MACE-MPA-0+D3(BJ) (machine-learned potential) predicts that AlBN2 (space group P-6m2) (at 2 GPa) has a lowest optical-branch frequency at the BZ center (negative for an imaginary mode) of -291.8 cm^-1.